Calculated properties

Within PBEsol ΔSCF on r2SCAN+rVV10 geometries, a C atom (bonded to 3 H and C; one of 4 alike) of intact adsorbed Hf(NEtMe)4 on clean Ir(111) surface (areal coverage of 0.63 per square nanometer) (remark: not checked against measurements; the hole is probably overscreened in this small cell; a charge-transfer final state, so the main line may lie higher) is found to have a core-level C 1s binding-energy shift (relative to C bonded to 3 H and C in gaseous Hf(NEtMe)4, after adding the adsorbate-free surface's work function) of 0.59 eV.
Within harmonic transition-state theory on optB88-vdW//rev-vdW-DF2, the reaction SiHF2* → SiHF* + F* on Si-terminated ZrSi2(021) (axes c < a < b) (remark: the same calculation in rev-vdW-DF2 missed its lab check on barriers) is found to have a log10 k_fwd (s⁻¹) at 200 °C of 2.1, a log10 k_fwd (s⁻¹) at 300 °C of 3.9, a log10 k_fwd (s⁻¹) at 400 °C of 5.1 and a log₁₀(k_−1/s⁻¹), reverse step, per site with θ = 1 for each reacting adsorbate, T = 300 °C of 3.9.
An O atom (bonded to 1 In and 3 Zn; 3.23 Å from the defect) at interstitial H (charge +1; as a hydroxyl; nearest metals Zn at 2.5 Å, Zn at 2.6 Å, Zn at 2.6 Å, Zn at 2.7 Å and Zn at 2.9 Å) in amorphous indium zinc oxide with an atomic In:Zn ratio of 1:2 was studied in LAK on r2SCAN geometries (remark: such values missed their lab check; a learned potential made the glass), where its nuclear quadrupole coupling constant C_Q of ¹⁷O equals -2.11 MHz.
A surface Hf atom (bonded to 3 O and 3 F, and to O of the adsorbate; 2.7 Å below the adsorbate-free surface's top heavy atom) beside intact adsorbed EtOH on amorphous HfO₂ with a surface fluorine density of 6.7 nm⁻² (areal coverage of 0.84 per square nanometer) was studied in HSE06 ΔSCF on r2SCAN+rVV10 geometries (remark: its lab check passed, but had no case like this; one small patch, and a learned potential made the glass; the surface is metastable, as it has a lower form; its calibration, in a metal, may not carry over; a bond of the surface opens; less sure for a transition metal in a compound), where its Hf 4f7/2 binding energy (referenced to the vacuum level of the adsorbate-free surface, calibrated to one measured line) equals 22.60 eV.
AlH(CH₃)(ads) on Al₃Ti(110) with Al termination and a precoverage of 17.1 Al/nm² (surface cell area 1.4 nm²) was studied in rev-vdW-DF2 (remark: this method missed its lab check on clean surfaces), where its formation energy relative to Al(s) and CH₄(g) equals 0.30 eV and its coverage-induced change in adsorption energy from the clean surface (positive if weaker) equals 0.48 eV.
Within LAK on r2SCAN+rVV10 geometries, Os-substituted 2H-WSe₂ (P63/mmc, 4.17% of W replaced, N_Os = 6.7×10²⁰ cm⁻³) (bulk, neutral dopants in a periodic supercell, pristine r2SCAN+rVV10 lattice constants, C2v site symmetry, SOC neglected) (remark: not checked against measurements; one dopant per cell can't show mixed charge states) is found to have a host-band free-carrier density normalised to the dopant density of 0.00.
Within CCSD(T)//ωB97X-D3(BJ), the gas-phase abstraction RuOF4 + GeH3 → RuOF3 + GeH3F (remark: the same calculation in ωB97M-V missed its lab check on transition metals' reaction enthalpies) is found to have an enthalpy change from reactants to products at 298 K of -242.0 kJ mol⁻¹.
Within G0W0@ωB97X-D3(BJ)//ωB97X-D3(BJ), gaseous AlCpH2 (name: (cyclopentadienyl)dihydridoaluminium) (remark: not checked against measurements) is found to have a binding energy of occupied level 8, counted from the highest, with levels of like energy grouped of 18.0 eV, a binding energy of occupied level 9, counted from the highest, with levels of like energy grouped of 18.5 eV, a binding energy of occupied level 10, counted from the highest, with levels of like energy grouped of 23.1 eV and a binding energy of occupied level 11, counted from the highest, with levels of like energy grouped of 27.7 eV.
Within r2SCAN on r2SCAN+rVV10 geometries, a C atom (bonded to 3 H and Ga; one of 3 alike) of intact adsorbed GaMe3 on MgO with a hydroxylated (111) face carrying bridging OH at an areal density of 13.1 nm⁻² (areal coverage of 1.09 per square nanometer) is found to have a Bader charge on C in the ground state of -0.39 e, a Bader charge on C in the core-hole state, including the charge of the hole of -1.21 e, a ΔN_Bader of the adsorbate (core-hole state minus ground state, overestimates charge transfer) of 0.09 and a range (max − min) of C 1s shifts over like atoms in the initial-state approximation of 0.11 eV.
A Ga atom (bonded to 4 O; 2.94 Å from the defect) at an O vacancy holding one H (charge -1; as H on metal; the missing O was bonded to 1 In, 1 Ga and 1 Zn; nearest metals Zn at 1.7 Å, In at 1.9 Å, Ga at 2.3 Å, Ga at 2.6 Å and Ga at 3.1 Å) in amorphous form of InGaZnO₄ was studied in HSE06 on r2SCAN geometries (remark: such values missed their lab check; a learned potential made the glass; it may ionize in a larger cell; metals trap two of the electrons, and in HSE06 such forms are almost never as stable as charge +1), where its ⁷¹Ga QCC (C_Q) equals -14.0 MHz.
monoclinic (P21/c) Hf₀.₅Zr₀.₅O₂ where Y occupies 3.12% of the cation sites and H occupies 1.56% of the anion sites (unstressed, disorder represented by a single Zr₁₆Hf₁₅YO₆₃H quasirandom cell) was studied in r2SCAN+rVV10 (remark: not checked against measurements), where its ΔE relative to the polar Pca2_1 phase equals -35.2 meV per formula unit.
zinc blende Zn0.67Mg0.33O with S on 4.17% of the anion sites (stress-free, one quasi-random Zn32Mg16O46S2 cell) was studied in GGA-PBEsol (remark: not checked against measurements), where its a lattice parameter equals 4.585 Å.
Within finite-field PBEsol, those unreacted Si-H bonds that were held in place (8 per cell) around the step Si-H* + SiMe3(NMe2) → Si-SiMe3* + HNMe2 on 4H-SiC(0001) with one Si–H bond at every outermost Si atom (cell area 1.0 nm²) (remark: not checked against measurements; the product may have lower forms; each bond is taken as a local mode) is found to have a total IR intensity of their stretching modes after the reaction step (electric field normal to the surface) of 88 km/mol.
The band of the Si-O stretch of OH bonded to La and Si (one mode per cell) at the reacting site after the step La-O-H* + Hf(NMe2)4 → La-O-Hf(NMe2)3* + HNMe2 (earlier: LaCp3 binds at O-H and loses Cp as CpH, then H2O replaces the grafted group's Cp with OH, releasing CpH (twice)) on (101) surface of α-cristobalite SiO₂ with 4.9 Q³ silanols/nm² (cell area 1.6 nm²) was studied in GGA-PBEsol (remark: another conformer than in r2SCAN+rVV10; other bonds also changed, which the equation doesn't show; the product may have lower forms), where its mean bond distance of the stretching bonds equals 1.657 Å.
The K interstitial (Kᵢ) in zincblende aluminum phosphide was studied in r2SCAN with HSE06 band edges (remark: a lower state may be missing), where its highest stable charge state equals 1 e and its q_min (lowest stable charge state) equals 0.00 e.
Within r²SCAN, the Cr interstitial (Crᵢ) in Ti₂AlN in No. 194 is found to have a magnetic moment on the Cr atom of 2.93 μ_B, a relaxation volume of 12.3 Å^3, a shortest Cr-Al interatomic distance of 2.29 Å and a shortest Cr-Ti interatomic distance of 2.54 Å.
Zn2SnO4 (P4122) with Ta on 6.25% of the Zn sites (1.5×10²¹ cm⁻³) (periodic array of neutral dopants, site beside 6 O, at the undoped r2SCAN lattice, site symmetry 1, no spin-orbit coupling) was studied in TASK on r2SCAN geometries (remark: not checked against measurements; its carriers are neither clearly free nor bound), where its band centre of the minority-spin Ta d states in the conduction band above the VBM equals 5.95 eV, its lower edge of the minority-spin Ta d resonance in the conduction band relative to the valence band maximum equals 5.44 eV, its upper edge of the minority-spin Ta d resonance in the conduction band relative to the VBM equals 6.70 eV, its filling fraction of the minority-spin Ta d level resonant with the conduction band equals 0.0 % and its percentage of the minority-spin Ta d level in the conduction band residing on the Ta atom equals 43 %.
C on Al's site next to Cl on O's site in α-Al2O3 in R-3c (charge 0, atom: O with 1 C at 1.39 Å and 2 Al at 1.88 to 2.15 Å, 1.4 Å from the defect) was studied in HSE06 ΔSCF on r2SCAN geometries (remark: such values missed their lab check), where its O 1s XPS chemical shift relative to the defect-free host equals 1.41 eV.
Within B3LYP-D4/C-PCM, the second intermediate in the aqueous cleavage of the Si-O bond of Si(OH)3-OHf(OH)3 (a cluster model of a silicate of Hf) by F⁻ (3 further explicit waters, etchant at 1 mol/L, associative path; at this point: adduct) is found to have a Si-O bond distance (bond to the leaving group) of 1.829 Å, an interatomic distance between Si and F in the new bond of 1.720 Å and an angle subtended at the central atom by the added group and the leaving group of 177 deg.
Within RPBE//rev-vdW-DF2, Hf(NH₂)Br₂* → Hf(NH)Br₂* + H* on Hf/N-terminated HfN(100) (remark: this method puts whole depositions too far uphill) is found to have a ΔEr (each adsorbed species calculated separately) of -0.45 eV.
Within r²SCAN, m-ZrO₂ (P21/c) with 1.56% N and 1.56% H on the anion sublattice (fully relaxed Zr₃₂O₆₂NH supercell) is found to have an orientationally averaged static dielectric constant, clamped cell of 20.0, a minimum principal value of the static relative permittivity tensor at fixed strain of 16.8, an intermediate principal static κ at fixed strain of 20.9 and a largest principal static dielectric constant at fixed strain of 22.2.
Within r2SCAN+rVV10 on rev-vdW-DF2 geometries, an ordered monolayer of the phosphonic acid C7H9O3P (R-PO(OH)2 → RPO3H* + ½ H2, R = benzyl) on bare Ru(0001) (3.97 molecules per nm², 2 per cell) (remark: not checked against measurements) is found to have a grafting energy per molecule from the vapour onto the ungrafted surface (favourable when negative) of -2.82 eV and a work function of the surface without the monolayer of 5.17 eV.
Within ωB97M-V with measured sublimation enthalpies, the reaction Cu(hfac)2(g) + CH3CH2OH(g) → Cu(s) + 2 Hhfac(g) + CH3CHO(g) (Hhfac: hexafluoroacetylacetone (enol), hfac: hexafluoroacetylacetonate) (remark: this method missed its lab check) is found to have an enthalpy of reaction at 298 K of 0.08 eV.
an intermediate of the gas-phase ligand exchange Rh(Me-amd)(CO)2 + SiH3N(CH3)2 → Rh(N(CH3)2)(CO)2 + SiH3N(C(CH3)(NCH3))(CH3) (singlet, with both the old and the new bonds; Me-amd: N,N'-dimethylacetamidinate) was studied in r2SCAN-D4//ωB97X-D3(BJ) (remark: not checked against measurements), where its enthalpy relative to the separated reactants at 298 K equals -10.3 kJ mol⁻¹.